Task: estimate the PBEsol result for rhombohedral LiAgFeNi3O8 (R3m).
Answer: average DOS within approximately ±0.4 eV of the Fermi level 0.487 states/eV per atom, spin polarisation near the Fermi level -59.41 % and maximum site-projected spin moment 1.277 μB

Q: What does PBE0 give for substitutional Sb on the Zr site in orthorhombic zirconium silicate (Imm2) (-1.5% biaxial strain in the (110) plane (indexed on the ordered cell), 25% Sb doping) (remark: doubtful)?
A: The calculated width of the largest electronic gap close to EF is 2.764 eV.
In the lab, undoped ZrSiO4 (body-centred tetragonal, I41/amd) shows a band gap of 6.5 eV (approximate experimental value).

Q: What does PBE give for substitutional P on the Sn site (3-fold site) in trigonal Ge2Si3C3Sn2 (P3m1) (on 1 of 6 sublattice sites)?
A: The average DOS within approximately ±0.4 eV of the Fermi level is 0.194 states/eV per atom.

Q: What does HSE06@PBE give for tetragonal AlBN2 (P-4m2)?
A: The calculated width of the largest electronic gap close to EF is 4.446 eV and the calculated gap between the highest occupied and lowest unoccupied levels is 4.446 eV.

Q: What does r2SCAN give for the (11-20) surface of MgSiN2 (R-3m) (8.5 Å film)?
A: The E_vac − E_CBM is 1.9 eV.

Task: estimate the HSEsol result for the (100) surface of SnSiO4 (C2) (5.0 Å film) (remark: doubtful: the k-points may have missed a band edge, or a crossing of bands).
Answer: calculated band gap 0.3 eV

Q: What does revPBE give for the rhombohedral PtCoOSe(11-20) surface (R3m) (7.9 Å thick layer)?
A: The calculated band gap is 0.0 eV.

Task: estimate the LDA result for the (11-20) surface of SrAlGe (P-6m2) (4.3 Å film) (remark: doubtful: it includes the strain energy of another functional's geometry).
Answer: surface energy σ 1.0 J/m²

Q: What does HSEsol give for the orthorhombic Al2PAs(100) surface (Pmn2_1) (9.9 Å thick layer)?
A: The E_vac − E_CBM is 4.6 eV.

Q: What does PBE give for substitutional Cu on the Fe site in orthorhombic VFeB2 (Amm2) (on 1 of 7 sublattice sites)?
A: The substitution energy is 1.5 eV.

Task: estimate the MACE-MPA-0 (machine-learned potential) result for neutral interstitial K in cubic K2TaNbO6 (Fm-3m) (30-atom cell, chemical potentials of the pure elements).
Answer: formation energy 4.6 eV

Q: What does LDA (VWN) give for a neutral vacant Se site in tetragonal Na2SeO (P4/mmm) (32 atoms/cell) (remark: doubtful: the average over energy may be far from the value at the Fermi level itself, and can even change the other way)?
A: The average DOS within approximately ±0.4 eV of the Fermi level is 0.501 states/eV per atom.

Q: What does PBEsol give for cubic Li3NbS4 (P-43m)?
A: The cell length a is 6.038 angstrom, the ρ_calc is 1.825 g cm⁻³, the ⟨dNN⟩ is 2.360 angstrom and the average distance from S to its 4 nearest neighbors is 2.456 angstrom.
Experiment gives Li3NbS4 (rock salt) a density of 2.92 g/cm³ (powder, mechanochemically prepared, may contain amorphous phase, gas pycnometry).

Task: estimate the r2SCAN result for substitutional Al on the Ni site in B20 nickel monosilicide (P2_13) (12.5% Al substitution).
Answer: average DOS within approximately ±0.4 eV of the Fermi level 0.399 states/eV per atom

Task: estimate the HSE06@PBE result for substitutional Sb on the Se site (site 1 of 2) in β-NaFeO2-type lithium gallium selenide (on 1 of 16 sublattice sites) (remark: doubtful).
Answer: calculated width of the largest electronic gap close to EF 1.284 eV
Experimentally, undoped LiGaSe2 (Pna21) has a band gap of 3.65 eV (single crystal, 298 K).

Q: What does PBEsol give for substitutional Sn on the In site in trigonal Au3AgIn (P3m1) (on 1 of 6 sublattice sites) (remark: doubtful: it includes the strain energy of another functional's geometry)?
A: The substitution energy is 0.1 eV.

Task: estimate the optB86b-vdW result for the (11-20) surface of ScAlAs2 (R-3m) (3.8 Å film) (remark: doubtful: it includes the strain energy of another functional's geometry).
Answer: surface energy σ 0.9 J/m²

Q: What does PBEsol give for substitutional Al on the Ge site (site 3 of 4) in monoclinic Ge4Si3C3 (Cm) (on 1 of 12 sublattice sites)?
A: The cell length a is 5.804 angstrom, the b-axis lattice constant is 3.351 angstrom, the c is 15.25 angstrom, the average distance from the impurity site to the 4 nearest atoms is 2.067 angstrom and the atomic volume change ΔΩ/Ω0 is 0.099 %.

Q: What does RPBE give for the monoclinic gallium niobate(100) surface (C2/m) (11.9 Å thick layer) (remark: doubtful: it includes the strain energy of another functional's geometry)?
A: The surface energy σ is 0.9 J/m².

Q: What does PET-OMAD-S (machine-learned potential) give for the rhombohedral C4Si(10-11) surface (R-3m) (9.5 Å thick layer)?
A: The surface energy σ is 2.4 J/m².

Q: What does r2SCAN give for the monoclinic KSbSe2(001) surface (P2/c) (12.5 Å thick layer)?
A: The E_vac − E_CBM is 3.6 eV.

Task: estimate the optB88-vdW result for O3-NaRuO2.
Answer: net magnetization 0.2 μB/atom

Task: estimate the HSE06@PBE result for a free-standing 2D crystal of rhombohedral BiSbSeTe2 (R3m) (1-layer-thick film) (remark: doubtful).
Answer: ionization potential 5.2 eV

Task: estimate the PBEsol result for the orthorhombic Al2GaP2As(010) surface (Imm2) (11.7 Å thick layer).
Answer: E_vac − E_CBM 4.4 eV

Q: What does r²SCAN+D3(BJ)-ATM give for a neutral vacant Zn site (site 2 of 3) in orthorhombic MgZn2Te3 (Pmm2) (24 atoms/cell)?
A: The calculated width of the largest electronic gap close to EF is 1.707 eV and the calculated gap between the highest occupied and lowest unoccupied levels is 0.000 eV.

Q: What does PBE give for tetragonal TiCoNiSi6 (I4mm)?
A: The calculated band gap is 0.0 eV.

Task: estimate the vdW-DF-C09 result for the (110) surface of MoGeSi (I4mm) (11.5 Å film).
Answer: electron work function 4.2 eV

Task: estimate the r²SCAN+D3(BJ) result for a sheet of InGaSeTe (R3m) (1 layer).
Answer: calculated band gap 2.1 eV

Task: estimate the PBEsol result for orthorhombic B6P4SbAs (C222).
Answer: formation energy per atom -0.2 eV/atom

Task: estimate the LDA result for a (0001)-cut slab of cadmium metastannate (thickness t ≈ 15 Å (ordered-cell indices), Sr substitution at the outermost Cd sites).
Answer: ionization potential 3.5 eV

Task: estimate the PBEsol result for substitutional Cr on the Ta site in hexagonal TaSiC2 (P6_3mc) (on 1 of 8 sublattice sites) (remark: doubtful: it includes the strain energy of another functional's geometry).
Answer: substitution energy 0.8 eV

Q: What does PBEsol give for the monoclinic BiSbTe4(010) surface (C2/m) (9.2 Å thick layer)?
A: The E_vac − E_CBM is 4.0 eV.